DFT results

Crystal & Space group & System & Functional & Remark & Result \\
\hline
amorphous multicomponent oxide with In, Ga and Zn cations in a mole ratio of 2:1:2 & - & O atom (bonded to 1 In, 2 Ga and 1 Zn; to 2 Ga and 1 Zn without the defect; 3.50 Å from the defect) at an O vacancy (charge 0; the missing O was bonded to 1 In, 1 Ga and 1 Zn; nearest metals Zn at 1.7 Å, In at 1.8 Å, Ga at 2.4 Å, Zn at 2.9 Å and In at 3.2 Å) & HSE06 on r2SCAN geometries & such values missed their lab check; a learned potential made the glass & ¹⁷O quadrupole coupling constant (C_Q) -2.48 MHz \\
unsupported 6-cation-layer Hf₀.₅Zr₀.₅O₂ (001) slab cleaved from the monoclinic P21/c phase & - & alternating Hf and Zr planes, 2 O adsorbed as peroxide on each surface per 27 Å² cell & one-shot HSE06 on r2SCAN+rVV10 orbitals and geometries & this method missed its lab check; the k-mesh can miss a band edge & ionisation energy I from bulk Ev at the face with higher E_vac 9.58 eV; depth of the bulk valence band maximum below the lower of the two surface vacuum levels 9.54 eV \\
gaseous SnEtCl3 & - & name: trichloro(ethyl)tin & ωB97X-D3(BJ) & - & net Hirshfeld charge on the Sn atom 0.55 e; q_Hirshfeld(Et) 0.00 e; net charge on each Cl atom from Hirshfeld population analysis -0.18 e \\
Si on an outer site of N in free-standing monolayer MoSi2N4 & - & - & r2SCAN+rVV10 & - & lowest-energy charge state for a mid-gap Fermi level -1 e \\
amorphous form of InGaZnO₄ & - & O atom (bonded to 3 In and 1 Ga; 2.92 Å from the defect) at an O vacancy (charge 0; the missing O was bonded to 3 In and 1 Ga; nearest metals Ga at 1.8 Å, In at 2.0 Å, In at 2.3 Å, In at 2.6 Å and Ga at 3.6 Å) & r²SCAN & such values missed their lab check; a learned potential made the glass; it may ionize in a larger cell & ¹⁷O quadrupole coupling constant (C_Q) -2.96 MHz; quadrupolar asymmetry parameter ηQ 0.67 \\
aqueous Si–N hydrolysis of the Si(NH₂)(OH)₂-NHSiH₃ cluster model of SiN_x with water as the attacking species & - & microsolvated by 3 additional waters, in pure water, associative channel & PBE0-D3(BJ)/SMD//B3LYP-D4 & this method missed its lab check; in ωB97M-V/SMD it lies below a neighboring minimum, so is no barrier from that side & ΔG(separated reactants → H-transfer TS3) at 25 °C 23.0 kJ mol⁻¹; relative Gibbs energy of TS4 (Si-N bond breaking, 25 °C, separated reactants set to zero) 15.5 kJ mol⁻¹ \\
IrAl & Pm3̄m & interstitial H diffusion, 1 × 10⁵ Pa H₂, excl. tunneling, ideal dilute solution assumed with no compound forming & r2SCAN+rVV10 + harmonic transition-state theory on rescaled r2SCAN geometries and vibrations & not checked against measurements; the real crystal is probably full of vacancies, unlike this ideal one & base-10 logarithm of the permeability in atoms per meter per second at 100 °C -12.3; base-10 logarithm of the permeability in atoms per meter per second at 400 °C 1.9; base-10 logarithm of the permeability in atoms per meter per second at 800 °C 8.5 \\
gaseous Hdmpd & - & name: 2,4-dimethyl-1,3-pentadiene & ωB97M-V//ωB97X-D3(BJ) & - & E(cation//cation) − E(cation//neutral) -0.48 eV \\
SiFI₃* → SiFI₂* + I* on Co/Si-terminated CoSi(100) & - & - & optB88-vdW//rev-vdW-DF2 & not checked against measurements & ΔEr (each adsorbed species calculated separately) -0.50 eV \\
Ti(CH3NCH2)(N(CH3)2)Cl2 adsorbed on Si-terminated C54-TiSi2(111) & - & - & rev-vdW-DF2 & - & net charge of the adsorbed species by Bader analysis -1.70 e; adsorption-induced work function change at a coverage of one adsorbate per 1.36 nm² -0.40 eV; highest-frequency harmonic mode of the adsorbate 3047 cm^-1 \\
an extra Sb atom in fluorosilicate glass (SiOF) with 7% F & - & charge +2, mean over cells' lowest sites & r²SCAN & this method missed its lab check; the glass is a bond-switching model & nearest-neighbor distance of Sb 2.21 Å \\
reaction AlH(Cp)* → AlH* + (Cp)* on Al/Co-terminated CoAl(110) & - & - & optB88-vdW//rev-vdW-DF2 & the same calculation in rev-vdW-DF2 missed its lab check & reaction barrier measured from the adsorbed reactant 0.63 eV \\
sinoite (Si₂N₂O) & - & P substitutional on Si neighboring a F substitutional on O, q = -2 & r²SCAN & - & average Bader charge of 2 N atoms 1.7 Å from the defect center -2.20 e; Bader charge of one N atom 2.2 Å from the defect center -2.21 e; average Bader charge of 2 Si atoms 2.7 Å from the defect center 3.09 e; Bader charge of one Si atom 3.0 Å from the defect center 3.12 e; average Bader charge of 2 Si atoms 3.1 Å from the defect center 3.12 e; Bader charge of one Si atom 3.2 Å from the defect center 3.11 e \\
a-Al₂O₃ with a surface OH coverage of 7.2 per nm² & - & reaction O-[C4H12NSi]* + Mo(NMe2)4 → O-Mo(NMe2)3* + [C4H12NSi]NMe2 (Mo(NMe2)4 = tetrakis(dimethylamido)molybdenum) at a full inhibitor layer of bis(dimethylamino)dimethylsilane (bound by SiMe2(NMe2)2 + H* → SiC4H12N* + C2H7N; 1.8 per nm²), in-plane cell area 1.11 nm² & rev-vdW-DF2//r2SCAN+rVV10 & not checked against measurements; one patch of a glass that a learned potential made; the slab has a lower form & overall reaction energy, separated reactants to separated products 0.76 eV \\
gas-phase reaction SiCl(CH3)3 + cyclo[OSiH2OSiH2] → Si(CH3)3(OSiH2OSiH2Cl) & - & second reactant: a molecular model of a siloxane ring of two Si; surface modeled: silica & transition-state theory with Eckart tunneling on r2SCAN-D4//ωB97X-D3(BJ) & not checked against measurements & log₁₀[k∞(100 °C)/(cm³ molec⁻¹ s⁻¹)] -24.7; log₁₀[k∞(200 °C)/(cm³ molec⁻¹ s⁻¹)] -22.6; log₁₀[k∞(300 °C)/(cm³ molec⁻¹ s⁻¹)] -21.2; log₁₀[k∞(400 °C)/(cm³ molec⁻¹ s⁻¹)] -20.2 \\
4H-SiC & P63mc & interstitial Ru, in its lowest form at each charge & r²SCAN & not checked against measurements & relaxation volume in charge state +2 with the Fermi level at the valence band maximum 11.8 Å³; relaxation volume in charge state +2 with the Fermi level at the conduction band minimum 12.5 Å³; strain derivative of the defect formation energy, dE_f/dε, for biaxial tension in the (001) plane, q = +2, EF at the VBM -426 meV/%; strain sensitivity of the charged-state formation energy at the VBM, q = +2, uniaxial tensile stress along [100], signed per unit tensile strain -170 meV/% \\
oxidative reaction between the HO₂⁻ ion and the Si–H bond of Si(SiH₃)₂F–H (a molecular model of silicon) in aqueous medium & - & stepwise oxidation mechanism, 3 additional explicit waters, etchant concentration 1 mol/L & DLPNO-CCSD(T)/CBS//B3LYP-D4 plus ωB97M-V/SMD solvation & this method missed its lab check; the change with temperature is unreliable & per-bond log10 TST rate (rate in s⁻¹) for 1 M etchant at T = 80 °C 6.4 \\
electron-induced dipolar dissociation of gaseous WSCl₃ into S⁻ and WCl₃⁺ & - & - & B2GP-PLYP-D3(BJ)//ωB97X-D3(BJ) & not checked against measurements; a ground state's spin is unsure & thermochemical threshold at 0 K 11.39 eV \\
α-cristobalite SiO2(101) with 4.9 single silanols per nm² & - & reaction O-Sn(NMe2)3* + OH → O-Sn(NMe2)2(NMeCH2)* + H2O (hydrogen abstraction by a radical; following O-H* + Sn(NMe2)4 → O-Sn(NMe2)3* + HNMe2; the grafted Sn is bonded to one O of the surface), 1.63 nm² cell & rev-vdW-DF2//r2SCAN+rVV10 & not checked against measurements; depends on whether the radical takes a hydrogen bond & ΔETS with reactants at infinite separation as reference -1.65 eV; barrier for the back reaction of the adsorbed products 0.25 eV \\
beta-Si3N4 & P63/m & Nb on Si's site & HSE & this charge state isn't settled & shortest Nb–N separation, defect charge -2 2.00 Å; off-centre displacement of the Nb atom at charge -2 0.43 Å; shortest Nb–N separation, defect charge -4 1.79 Å; off-centre displacement of the Nb atom at charge -4 0.79 Å \\
Mo-site Cu in free-standing 2H-MoSe₂ single layer & - & - & HSE & - & lowest-energy charge state for a mid-gap Fermi level 0.00 e; highest thermodynamically stable charge state 1 e; minimum stable charge state -1 e \\
hcp Ru(0001)/7 B atoms per nm²/hcp Ru(0001) junction & - & listed in order from bottom to top, close-packed rows aligned in plane & RPBE & the same calculation in r2SCAN missed its lab check; an idealized interface & minimum work of separation 4.41 J/m^2 \\
chlorine-passivated (2×1) reconstruction of the silicon (001) surface, outside the reaction site & - & reaction SiH4(g) → SiH3* + H* (dissociative adsorption) at the two atoms of one dimer (bare Si and bare Si), in-plane supercell area 2.36 nm² & r2SCAN+rVV10 & - & zero-point correction to Ea from the adsorbed state -0.02 eV; zero-point vibrational contribution to the energy of the activated complex, relative to the separated reactants 0.03 eV; zero-point vibrational contribution to ΔE_ads in the pre-reaction state 0.05 eV; zero-point vibrational energy (ZPVE) correction to the reaction energy of the product relative to the separated reactants 0.07 eV \\
O/RuAl(110) with 1.0 O atoms nm⁻² adsorbed on the originally clean surface & - & reaction 1/2 O2(g) → O(surface), 1.00 nm² slab cell & RPBE//r2SCAN+rVV10 & r2SCAN+rVV10 missed its lab check; r2SCAN+rVV10's magnetism here may be an artefact & average reaction energy from zero to this coverage -2.59 eV \\